Calculated properties

germanium monotelluride in #160, polar rhombohedral structure, in tension along [10-10], other stresses relaxed
functional: DFT-r2SCAN
true stress σ at a tensile strain of 1%: 0.67 GPa
true stress σ at a tensile strain of 1.75%: 1.01 GPa
true stress σ at a tensile strain of 2.1%: 1.09 GPa

formation of F⁻ and neutral AlF2(thf) by DEA to AlF3(thf) in the gas phase, thf: tetrahydrofuran
functional: PBE0-D3(BJ)//ωB97X-D3(BJ)
remark: not checked against measurements
thermochemical reaction threshold ΔE(0 K): 3.69 eV

NH2/NH-terminated amorphous Si3N4 (4.3 NH2/nm², 4.3 NH/nm²), reaction N-H* + Hf(NMe2)4 → N-Hf(NMe2)3* + HNMe2 (Hf(NMe2)4 = tetrakis(dimethylamido)hafnium) at a full inhibitor layer of pivalic acid (bound by tBuCOOH + NH2* → C5H9O2* + NH3; 3.4 per nm²), 1.16 nm² cell
functional: r2SCAN+rVV10
remark: not checked against measurements; from a constrained structure, not a true saddle; its edge-sharing tetrahedra may be unusually reactive; one patch of a glass that a learned potential made; the slab has a lower form
ΔE_TS (vs. separated reactants): 8.52 eV
reaction barrier from the adsorbed state: 9.17 eV
increase in TS energy caused by the inhibitor, relative to the uninhibited surface, each at its best site: 9.43 eV

uncovered Co(0001) surface, reaction Ru(dmbd)(CO)3 → Ru(dmbd)(CO)2* + CO* (dissociative adsorption; dmbd = 2,3-dimethylbutadiene), 0.84 nm² cell
functional: RPBE//r2SCAN+rVV10
remark: r2SCAN+rVV10 missed its lab check on barriers
energy barrier measured from the adsorbed state: -0.03 eV
relative energy of the transition state (zero = separated reactants): 0.05 eV
barrier for the reverse reaction: 0.51 eV
overall energy barrier (largest rise from any state to a later one): 0.08 eV